Calculated properties

Ni5 Sn1 [P-62m]
functional: PBEsol+SOC
net magnetic moment: 0.0 μB/atom

Co1 Ir1 Nb1 Ru1 [F-43m]
functional: LAK
net magnetic moment: 0.9 μB/atom

Hf2 O8 Ti1 V1 [Pmm2], +1.6% [010] uniaxial strain
functional: r²SCAN
net magnetic moment: 0.1 μB/atom

Ruddlesden–Popper Sr3V2O7, under 1.5 GPa
functional: PBEsol
net magnetic moment: 0.0 μB/atom

Li1 Mn1 Ru2 [Fm-3m]
functional: WC
remark: not the ground state
net magnetic moment: 0.1 μB/atom

Ag2 Mg1 Mn2 O6 [R-3]
functional: r²SCAN
net magnetic moment: 0.5 μB/atom

C2 Mn1 Y1 [Cmcm], +−+− spin arrangement
functional: LDA
net magnetic moment: 0.0 μB/atom

C1 Co1 Ho1 [P42/mmc], under 2.5 GPa
functional: PBEsol
net magnetic moment: 1.4 μB/atom

Ag5 Cr1 [Cmmm]
functional: LDA
net magnetic moment: 0.7 μB/atom

Co3 Mn2 Si1 [P63/mmc]
functional: rMS-RPBEl
net magnetic moment: 2.0 μB/atom

Co3 Ga1 [Pm-3m], +2% biaxial strain in (001), no Poisson relaxation
functional: PBEsol+SOC
net magnetic moment: 1.0 μB/atom

Ti4Pt7Ge6 [Im-3m], at 2.5 GPa
functional: HSE06
net magnetic moment: 0.4 μB/atom

Fe2 Mn1 Ni7 Pd2 [Pmm2], -1.5% (001) biaxial strain
functional: rMS-RPBEl
net magnetic moment: 1.3 μB/atom

Cr1 N3 Ti2 [I4/mmm], -2.25% biaxial strain in (001), no Poisson relaxation
functional: PBEsol
net magnetic moment: 0.3 μB/atom

As1 C2 Mn4 Ni1 [P-6m2]
functional: LDA
net magnetic moment: 0.9 μB/atom

Cu2 Mn1 Rh5 [I4/mmm], +1.6% biaxial strain in (100), no Poisson relaxation
functional: HSEsol
net magnetic moment: 0.4 μB/atom

OsS2Br12 [C2/m]
functional: rVV10
net magnetic moment: 0.1 μB/atom

Fe8 Mn1 Pd4 Pt3 [P4mm], at the lattice parameters of MnFe8Co3Pd4
functional: HSE06
net magnetic moment: 2.0 μB/atom

C5H10N2NiO8 [P-1], at 2 GPa
functional: DD-RSH-CAM
net magnetic moment: 0.1 μB/atom

Au1 Fe2 N1 W1 [P4/mmm]
functional: HSE06
remark: not the ground state
net magnetic moment: 1.1 μB/atom

LaIrCoO6 [P312], at 4 GPa
functional: r²SCAN
net magnetic moment: 0.3 μB/atom

FeB-type MnB [Pnma], uudd state
functional: PBEsol
net magnetic moment: 0.0 μB/atom
experiment: MnB (Pnma): saturation moment per atom 0.96 μB

Ag1 Mn1 Se4 Sn1 Zn1 [C2], collinear up-up-down state
functional: r²SCAN
net magnetic moment: 0.2 μB/atom

Fe2 N1 S3 [C2/m], C2/m ordering, 0% unlike pairs
functional: BEEF-vdW
net magnetic moment: 0.2 μB/atom

Cu3 Ni2 [Immm], +2% biaxial strain in (100), no Poisson relaxation
functional: SCAN+rVV10
net magnetic moment: 0.2 μB/atom

Cu5 Ni7 [P3m1]
functional: PBEsol
net magnetic moment: 0.2 μB/atom

PuBr3-type NdBr3
functional: rev-vdW-DF2
net magnetic moment: 0.8 μB/atom

NiCo6Ge [P-6m2], -0.75% biaxial strain in the (0001) plane
functional: r²SCAN
net magnetic moment: 1.4 μB/atom

Mn1 Rh2 Ta1 [P4/mmm]
functional: r²SCAN
net magnetic moment: 1.1 μB/atom

TiFe3Al2 [P4/mmm], -3.6% biaxial strain in the (001) plane, other dimensions held
functional: PBEsol
net magnetic moment: 0.2 μB/atom

V2Co4PtGeSi4 [I4mm]
functional: MS1
net magnetic moment: 0.3 μB/atom

VSn2Se6 [C2/m], +1% uniaxial strain along [010]
functional: MS-PBEl
net magnetic moment: 0.1 μB/atom